Calculations on Zn(IO3)(OH) (Cc) with HSE06 yield a theoretical energy band gap of 4.97 eV.

Calculations on Mg8Sc15GaO32 (R-3m, No. 166) with r2SCAN0 yield a theoretical energy band gap of 7.01 eV.

With HSE06, we obtain for ordered Mg2Zr0.5Ti2.5O8 (P1, No. 1) a theoretical energy band gap of 4.58 eV.

Calculations on La3FeO6 (Cmc21, No. 36) with HSE06 yield a theoretical energy band gap of 4.30 eV.

Calculations on Cd15MnO16 (Im-3m, No. 229) with HSE06 yield a theoretical energy band gap of 0.25 eV.

Calculations on IrBe4Al (F-43m) with HSE06 yield a theoretical energy band gap of 1.18 eV.

Calculations on Ca3LaCr2Ti2O12 (P1, No. 1) with r2SCAN+U yield a theoretical energy band gap of 0.24 eV.

Calculations on Si24TeSe47 (P1) with HSE06 yield a theoretical energy band gap of 2.33 eV.

With HSE06, we obtain for NbMo2O6 (P42/mnm, No. 136) a theoretical energy band gap of 0.67 eV.

With r²SCAN, we obtain for calcium ferrite-type CaAl2O4 (Pnma, No. 62) a theoretical energy band gap of 5.47 eV.

With HSE06, we obtain for ordered Ba0.5Sr0.5I2 (Imma, No. 74) a theoretical energy band gap of 4.73 eV.

Calculations on Y3CuO (Cmcm, No. 63) with PBEsol yield a theoretical energy band gap of 0.00 eV.